When Ba4Fe2PtO10 (Cmce) is calculated with r2SCAN+U, the electrons per atom (filled shells, O 2p) is 5.1 and the band centre from the valence band top (filled shells, O 2p) is -2.81 eV.
We ran r²SCAN on AlPd₆Ge (No. 123) and found that its electrons per atom (filled shells, Pd 4d) is 9.3, its band centre from the Fermi level (filled shells, Pd 4d) is -2.82 eV, its electrons per atom (filled shells, Al 3p) is 1.9, its band centre from the Fermi level (filled shells, Al 3p) is -3.90 eV, its electrons per atom (filled shells, Ge 4s) is 1.5 and its band centre from the Fermi level (filled shells, Ge 4s) is -8.29 eV.
When InNa₂K₃Br₆ (No. 12) is calculated with r2SCAN+rVV10, the electrons per atom (filled shells, K 3p) is 6.0, the band centre from the valence band top (filled shells, K 3p) is -13.07 eV, the electrons per atom (filled shells, In 5s) is 1.9, the band centre from the valence band top (filled shells, In 5s) is -2.25 eV, the electrons per atom (filled shells, In 5p) is 0.9 and the electrons per atom (filled shells, Br 4p) is 5.7.
We ran r2SCAN+rVV10 on SmRbTe₂ (No. 166) and found that its electrons per atom (filled shells, Rb 4p) is 6.0, its band centre from the valence band top (filled shells, Rb 4p) is -11.08 eV, its electrons per atom (filled shells, Sm 5d) is 1.8, its electrons per atom (filled shells, Te 5s) is 1.7, its band centre from the valence band top (filled shells, Te 5s) is -9.95 eV and its electrons per atom (filled shells, Te 5p) is 4.8.
We ran r²SCAN on Ga₂Zn₂AgCa (No. 164) and found that its electrons per atom (filled shells, Ga 4p) is 3.1 and its band centre from the Fermi level (filled shells, Ga 4p) is -2.72 eV.
We ran r²SCAN on Tm₂HoRb₃O₆ (No. 12) and found that its electrons per atom (filled shells, Rb 4p) is 5.9, its band centre from the valence band top (filled shells, Rb 4p) is -10.03 eV, its electrons per atom (filled shells, Ho 5d) is 1.3, its band centre from the valence band top (filled shells, Ho 5d) is -1.68 eV, its electrons per atom (filled shells, Tm 5d) is 1.3 and its band centre from the valence band top (filled shells, Tm 5d) is -1.67 eV.
When Mg8Rh2Pd (C2/m) is calculated with r²SCAN, the electrons per atom (filled shells, Rh 4d) is 9.0, the band centre from the Fermi level (filled shells, Rh 4d) is -2.11 eV, the electrons per atom (filled shells, Pd 4d) is 9.7 and the band centre from the Fermi level (filled shells, Pd 4d) is -3.08 eV.
When Np₃PaRb₄Te₈ (No. 166) is calculated with r2SCAN+rVV10, the electrons per atom (filled shells, Np 5f) is 4.2, the band centre from the Fermi level (filled shells, Np 5f) is -1.55 eV, the electrons per atom (filled shells, Te 5s) is 1.7, the band centre from the Fermi level (filled shells, Te 5s) is -11.49 eV, the electrons per atom (filled shells, Te 5p) is 4.7 and the band centre from the Fermi level (filled shells, Te 5p) is -3.16 eV.
We ran r2SCAN+rVV10 on InPmPbBr₆ (No. 163) and found that its electrons per atom (filled shells, Pb 6s) is 2.0, its band centre from the valence band top (filled shells, Pb 6s) is -7.02 eV, its electrons per atom (filled shells, Pb 6p) is 1.4, its electrons per atom (filled shells, Pm 5d) is 1.7, its electrons per atom (filled shells, In 5s) is 1.9 and its band centre from the valence band top (filled shells, In 5s) is -2.22 eV.
We ran r²SCAN on GaRu₄Hf₃ (No. 47) and found that its electrons per atom (filled shells, Ga 4p) is 2.2 and its band centre from the Fermi level (filled shells, Ga 4p) is -3.35 eV.
When Cu₃YCa (No. 63) is calculated with r²SCAN, the electrons per atom (filled shells, Y 4d) is 2.2, the band centre from the Fermi level (filled shells, Y 4d) is -2.36 eV, the electrons per atom (filled shells, Cu 3d) is 9.8 and the band centre from the Fermi level (filled shells, Cu 3d) is -3.20 eV.
We ran r²SCAN on In₇CuBa₂ (No. 115) and found that its electrons per atom (filled shells, In 5p) is 2.3 and its band centre from the Fermi level (filled shells, In 5p) is -2.72 eV.
When RuSr₂LiN₄ (No. 11) is calculated with r²SCAN, the electrons per atom (filled shells, Ru 4d) is 5.6, the band centre from the valence band top (filled shells, Ru 4d) is -6.11 eV, the electrons per atom (filled shells, N 2p) is 4.3 and the band centre from the valence band top (filled shells, N 2p) is -3.58 eV.
We ran r2SCAN+rVV10 on CaBa₂Po₃ (No. 164) and found that its electrons per atom (filled shells, Ba 5p) is 6.0, its band centre from the valence band top (filled shells, Ba 5p) is -13.06 eV, its electrons per atom (filled shells, Po 6p) is 5.4 and its band centre from the valence band top (filled shells, Po 6p) is -1.30 eV.
We ran r²SCAN on PtPd₃Zr₄ (No. 6) and found that its electrons per atom (filled shells, Zr 4d) is 2.9, its band centre from the Fermi level (filled shells, Zr 4d) is -2.44 eV, its electrons per atom (filled shells, Pd 4d) is 9.1, its band centre from the Fermi level (filled shells, Pd 4d) is -4.01 eV, its electrons per atom (filled shells, Pt 5d) is 8.8 and its band centre from the Fermi level (filled shells, Pt 5d) is -4.28 eV.
We ran r²SCAN on Ca6PdPt2 (Immm) and found that its electrons per atom (filled shells, Pd 4d) is 9.7, its band centre from the Fermi level (filled shells, Pd 4d) is -2.99 eV, its electrons per atom (filled shells, Pt 5d) is 9.6 and its band centre from the Fermi level (filled shells, Pt 5d) is -3.09 eV.
We ran r²SCAN on CuRh₉Fe₂ (No. 123) and found that its electrons per atom (filled shells, Fe 3d) is 6.4, its band centre from the Fermi level (filled shells, Fe 3d) is -3.66 eV, its electrons per atom (filled shells, Rh 4d) is 8.3, its band centre from the Fermi level (filled shells, Rh 4d) is -2.81 eV, its electrons per atom (filled shells, Cu 3d) is 9.7 and its band centre from the Fermi level (filled shells, Cu 3d) is -2.71 eV.
We ran r²SCAN on HfAg₂CaF₈ (No. 47) and found that its electrons per atom (filled shells, Ag 4d) is 10, its band centre from the valence band top (filled shells, Ag 4d) is -0.62 eV, its electrons per atom (filled shells, Hf 5d) is 1.4, its band centre from the valence band top (filled shells, Hf 5d) is -5.81 eV, its electrons per atom (filled shells, F 2p) is 5.6 and its band centre from the valence band top (filled shells, F 2p) is -4.17 eV.
When YMg5Au2 (Immm) is calculated with r²SCAN, the electrons per atom (filled shells, Y 4d) is 2.3, the band centre from the Fermi level (filled shells, Y 4d) is -1.85 eV, the electrons per atom (filled shells, Au 5d) is 9.8 and the band centre from the Fermi level (filled shells, Au 5d) is -5.22 eV.
When C7H5NdO7S (P-1) is calculated with r2SCAN+rVV10, the electrons per atom (filled shells, O 2p) is 4.8, the band centre from the valence band top (filled shells, O 2p) is -3.95 eV, the electrons per atom (filled shells, S 3p) is 1.4 and the band centre from the valence band top (filled shells, S 3p) is -7.40 eV.
We ran r2SCAN+rVV10 on K2Sc2Bi2Se (I4/mmm) and found that its electrons per atom (filled shells, K 3p) is 6.0, its band centre from the Fermi level (filled shells, K 3p) is -15.06 eV, its electrons per atom (filled shells, Sc 3d) is 1.8, its band centre from the Fermi level (filled shells, Sc 3d) is -2.54 eV, its electrons per atom (filled shells, Bi 6s) is 1.8 and its band centre from the Fermi level (filled shells, Bi 6s) is -10.31 eV.
We ran r²SCAN on V2CrGe6 (C222) and found that its electrons per atom (filled shells, V 3d) is 4.1, its band centre from the Fermi level (filled shells, V 3d) is -1.81 eV, its electrons per atom (filled shells, Cr 3d) is 5.2, its band centre from the Fermi level (filled shells, Cr 3d) is -2.16 eV, its electrons per atom (filled shells, Ge 4s) is 1.4 and its band centre from the Fermi level (filled shells, Ge 4s) is -8.88 eV.
When SnMnTeO₆ (No. 163) is calculated with r2SCAN+U, the electrons per atom (filled shells, Mn 3d) is 5.1, the band centre from the valence band top (filled shells, Mn 3d) is -1.81 eV, the electrons per atom (filled shells, Sn 5s) is 0.6, the band centre from the valence band top (filled shells, Sn 5s) is -6.98 eV, the electrons per atom (filled shells, Sn 5p) is 0.9 and the band centre from the valence band top (filled shells, Sn 5p) is -4.58 eV.
When NiCa₃Si₃ (No. 12) is calculated with r²SCAN, the electrons per atom (filled shells, Ni 3d) is 8.9, the band centre from the Fermi level (filled shells, Ni 3d) is -2.00 eV, the electrons per atom (filled shells, Si 3p) is 3.6 and the band centre from the Fermi level (filled shells, Si 3p) is -2.43 eV.
When ZrRhAs (F-43m) is calculated with r²SCAN, the electrons per atom (filled shells, As 4p) is 3.8 and the band centre from the valence band top (filled shells, As 4p) is -3.47 eV.
We ran r²SCAN on PtRh₂ScB (No. 123) and found that its electrons per atom (filled shells, Sc 3d) is 1.6, its band centre from the Fermi level (filled shells, Sc 3d) is -3.02 eV, its electrons per atom (filled shells, Rh 4d) is 8.4, its band centre from the Fermi level (filled shells, Rh 4d) is -2.90 eV, its electrons per atom (filled shells, Pt 5d) is 8.9 and its band centre from the Fermi level (filled shells, Pt 5d) is -4.31 eV.
We ran r²SCAN on SrBiGaO5 (C2/c) and found that its electrons per atom (filled shells, Ga 4p) is 0.8, its band centre from the valence band top (filled shells, Ga 4p) is -2.62 eV, its electrons per atom (filled shells, O 2p) is 5.0 and its band centre from the valence band top (filled shells, O 2p) is -1.55 eV.
We ran r2SCAN+rVV10 on CuC32N8Cl16 (C2/m) and found that its electrons per atom (filled shells, Cu 3d) is 9.3, its band centre from the valence band top (filled shells, Cu 3d) is -3.39 eV, its electrons per atom (filled shells, C 2p) is 2.4, its band centre from the valence band top (filled shells, C 2p) is -6.18 eV, its electrons per atom (filled shells, N 2p) is 3.5 and its band centre from the valence band top (filled shells, N 2p) is -4.87 eV.
When C12H15Cl2O4P (P21) is calculated with r2SCAN+rVV10, the electrons per atom (filled shells, C 2p) is 2.8, the band centre from the valence band top (filled shells, C 2p) is -4.59 eV, the electrons per atom (filled shells, H 1s) is 0.7, the band centre from the valence band top (filled shells, H 1s) is -5.05 eV, the electrons per atom (filled shells, P 3p) is 1.3 and the band centre from the valence band top (filled shells, P 3p) is -5.78 eV.
When Ga₃PtY₃Si₂ (No. 189) is calculated with r²SCAN, the electrons per atom (filled shells, Ga 4p) is 2.2, the band centre from the Fermi level (filled shells, Ga 4p) is -3.96 eV, the electrons per atom (filled shells, Si 3p) is 2.9 and the band centre from the Fermi level (filled shells, Si 3p) is -3.23 eV.
When AcCe₂Na₃Te₆ (No. 12) is calculated with r2SCAN+rVV10, the electrons per atom (filled shells, Ce 5d) is 1.8, the electrons per atom (filled shells, Ce 4f) is 1.2, the band centre from the valence band top (filled shells, Ce 4f) is -0.15 eV, the electrons per atom (filled shells, Ac 6d) is 1.9, the electrons per atom (filled shells, Ac 5f) is 0.4 and the band centre from the valence band top (filled shells, Ac 5f) is -2.78 eV.
We ran r2SCAN+rVV10 on C₃₀H₃₀O₆S₂ (No. 5) and found that its electrons per atom (filled shells, C 2p) is 2.8, its band centre from the valence band top (filled shells, C 2p) is -4.88 eV, its electrons per atom (filled shells, H 1s) is 0.7, its band centre from the valence band top (filled shells, H 1s) is -5.55 eV, its electrons per atom (filled shells, O 2p) is 4.5 and its band centre from the valence band top (filled shells, O 2p) is -3.60 eV.